As measured, the (111) surface of Ag (Fm-3m) has a work function of 4.46 eV (single crystal, (111) face). According to PBE+D3, the (111) facet of elemental silver (Fm-3m, cubic) (21.1 Å thick) has a work function of 4.45 eV.
At the DFT-LDA level, a sheet of Fe6SSe5 (Pm) (1 layer) (remark: doubtful) shows a work function of 4.29 eV.
At the DFT (PBE) level, the (110) facet of B2 AlRu (Pm-3m, cubic) (4.2 Å thick) shows a work function of 4.69 eV.
At the DFT-LDA level, the (11-20) facet of titanium monophosphide (P6_3/mmc, hexagonal) (5.2 Å thick) shows a work function of 4.61 eV.
At the DFT (PBEsol) level, the (010) facet of HfTiGe2 (hafnium titanium germanide) (Amm2, orthorhombic) (5.7 Å thick) shows a work function of 4.09 eV.
At the DFT-LDA level, a sheet of VSnS4 (P2/m) (1 layer) shows a work function of 6.04 eV.
According to DFT (PBE), the (100) facet of TiPtSi2 (titanium platinum silicide) (Pmn2_1, orthorhombic) (4.0 Å thick) has a work function of 4.57 eV.
At the DFT (PBE) level, the (11-20) facet of intermetallic RuIr (P-6m2, hexagonal) (6.8 Å thick) shows a work function of 4.62 eV.
At the r2SCAN+SOC level, a (11-20) slab of Ta2BP (~8 Å thick, indexed on the ordered crystal's axes, outermost B replaced by Al) shows a work function of 4.74 eV.
According to DFT-LDA, the (110) facet of B2 IrAl (Pm-3m, cubic) (10.6 Å thick) has a work function of 5.31 eV.
According to r2SCAN meta-GGA, the (10-10) facet of Hf2CN (P-3m1, trigonal) (10.9 Å thick) has a work function of 3.48 eV.
According to r2SCAN meta-GGA, a (11-20) film of Zr (about 8 Å thick) has a work function of 3.07 eV.
At the DFT (PBEsol) level, the (100) facet of intermetallic MnFeNi2 (I-4m2, tetragonal) (7.0 Å thick) (remark: not the ground state) shows a work function of 4.48 eV.
At the DFT (PBE) level, the (11-20) facet of intermetallic Ru2NiCu (R-3m, rhombohedral) (5.2 Å thick) shows a work function of 4.16 eV.
As measured, Ge (Fd-3m) has a work function of 4.5 eV (contact potential). According to SCAN, the (0001) facet of germanium (P6_3/mmc, hexagonal) (12.0 Å thick) has a work function of 4.17 eV.
According to HSE06 hybrid DFT, the (110) facet of intermetallic RuAl2 (I4/mmm, tetragonal) (13.3 Å thick) has a work function of 4.59 eV.